formula  space group  case  theory  result
Mo5N6  P63/mcm  no spin  DFT (r2SCAN)  crystallographic density D$_{x}$ 8.17 g/cm³; cohesive energy (E$_{coh}$) 5.77 eV atom⁻¹; density of states at the Fermi energy 0.083 per eV per atom
Ru$_{4}$Ac$_{8}$O$_{19}$  P$\bar{4}$  -  DFT (r2SCAN)  crystallographic density D$_{x}$ 8.26 g/cm³; energy relative to competing phases 36 meV/atom; cohesive energy (E$_{coh}$) 6.23 eV atom⁻¹
Al$_{2}$ZnGeSe$_{6}$  P$\bar{3}$1m  -  r²SCAN+rVV10  crystallographic density D$_{x}$ 5.19 g/cm³; energy relative to competing phases 168 meV/atom; cohesive energy (E$_{coh}$) 3.55 eV atom⁻¹; density of states at the Fermi energy 0.08 per eV per atom
Ge$_{2}$Bi$_{5}$  Pmmn  -  r²SCAN+rVV10  crystallographic density D$_{x}$ 8.91 g/cm³; energy relative to competing phases 64 meV/atom; cohesive energy (E$_{coh}$) 2.92 eV atom⁻¹; density of states at the Fermi energy 0.19 per eV per atom
Ag$_{3}$LuBr$_{6}$  R$\bar{3}$m  -  r²SCAN+rVV10  crystallographic density D$_{x}$ 5.00 g/cm³; energy relative to competing phases 129 meV/atom; cohesive energy (E$_{coh}$) 3.26 eV atom⁻¹
GdBrF  P6$_{3}$mc  -  r²SCAN+rVV10  crystallographic density D$_{x}$ 6.54 g/cm³; energy relative to competing phases 212 meV/atom; cohesive energy (E$_{coh}$) 4.98 eV atom⁻¹
CoMnLu  Imma  -  DFT (r2SCAN)  crystallographic density D$_{x}$ 9.88 g/cm³; energy relative to competing phases 36 meV/atom; cohesive energy (E$_{coh}$) 4.23 eV atom⁻¹; density of states at the Fermi energy 0.70 per eV per atom
CuAlSn2O6  Pc  -  r²SCAN+rVV10  crystallographic density D$_{x}$ 5.94 g/cm³; energy relative to competing phases 93 meV/atom; cohesive energy (E$_{coh}$) 5.20 eV atom⁻¹; density of states at the Fermi energy 0.07 per eV per atom
NbMgYCaO$_{6}$  P2$_{1}$  -  DFT (r2SCAN)  crystallographic density D$_{x}$ 4.83 g/cm³; energy relative to competing phases 1 meV/atom; cohesive energy (E$_{coh}$) 6.48 eV atom⁻¹
Fe$_{2}$Zn$_{3}$SiS$_{8}$  Pc  -  DFT (r2SCAN)  crystallographic density D$_{x}$ 3.42 g/cm³; energy relative to competing phases 42 meV/atom; cohesive energy (E$_{coh}$) 3.74 eV atom⁻¹
CuKTe  P6$_{3}$/mmc  -  r²SCAN+rVV10  crystallographic density D$_{x}$ 4.55 g/cm³; energy relative to competing phases -2 meV/atom; cohesive energy (E$_{coh}$) 3.20 eV atom⁻¹
VMg$_{8}$O$_{9}$  P$\bar{3}$1m  -  DFT (r2SCAN)  crystallographic density D$_{x}$ 3.84 g/cm³; energy relative to competing phases 5 meV/atom; cohesive energy (E$_{coh}$) 5.33 eV atom⁻¹
Ta$_{2}$Ti$_{6}$Ba$_{3}$O$_{21}$  P6$_{3}$/mcm  -  DFT (r2SCAN)  crystallographic density D$_{x}$ 5.64 g/cm³; energy relative to competing phases 64 meV/atom; cohesive energy (E$_{coh}$) 6.62 eV atom⁻¹; density of states at the Fermi energy 0.30 per eV per atom
NiPtS2  Pm  -  r²SCAN+rVV10  crystallographic density D$_{x}$ 8.10 g/cm³; energy relative to competing phases 33 meV/atom; cohesive energy (E$_{coh}$) 4.78 eV atom⁻¹; density of states at the Fermi energy 0.13 per eV per atom
Ge$_{2}$N  P$\bar{3}$m1  -  DFT (r2SCAN)  crystallographic density D$_{x}$ 5.50 g/cm³; energy relative to competing phases 362 meV/atom; cohesive energy (E$_{coh}$) 3.92 eV atom⁻¹; density of states at the Fermi energy 0.30 per eV per atom
Ir$_{2}$Ba$_{2}$S$_{5}$  P2/c  -  DFT (r2SCAN)  crystallographic density D$_{x}$ 6.60 g/cm³; energy relative to competing phases 173 meV/atom; cohesive energy (E$_{coh}$) 4.88 eV atom⁻¹